Calculated properties

* pair of neutral As and Pd atoms in vacuum, head-on approach along the lowest potential curve found, at the stated c.m. energy: scalar-relativistic MP2 (remark: not checked against measurements) minimum approach distance at an energy of 1 eV 1.769 angstrom, minimum approach distance at an energy of 3 eV 1.690 angstrom, minimum approach distance at an energy of 10 eV 1.540 angstrom, minimum approach distance at an energy of 30 eV 1.347 angstrom, minimum approach distance at an energy of 100 eV 1.107 angstrom, minimum approach distance at an energy of 300 eV 0.879 angstrom
* pair of neutral Ar and Kr atoms in vacuum, head-on approach along the lowest potential curve found, at the stated c.m. energy: scalar-relativistic r2SCAN (remark: this method missed its lab check on noble gases' repulsion below 80 eV) minimum approach distance at an energy of 1000 eV 0.537 angstrom, minimum approach distance at an energy of 3000 eV 0.3621 angstrom
* pair of neutral Pt and Bi atoms in vacuum, head-on approach along the lowest potential curve found, at the stated c.m. energy: scalar-relativistic MP2 (remark: not checked against measurements) minimum approach distance at an energy of 300 eV 1.064 angstrom
* an isolated pair of neutral Ag and Ta atoms, lowest electronic state found, head-on collision, by centre-of-mass energy: scalar-relativistic CCSD(T) (remark: not checked against measurements) minimum approach distance at an energy of 300 eV 0.956 angstrom, minimum approach distance at an energy of 1000 eV 0.725 angstrom, minimum approach distance at an energy of 3000 eV 0.534 angstrom